DFT results

trigonal Ta2NbCo9 (No. 164); rSCAN; density of states within about 0.4 eV of the Fermi level 0.891 states/eV per atom
trigonal GaAl5As6 (No. 156); r²SCAN; hole mass (harmonic mean over directions) 0.248 m_e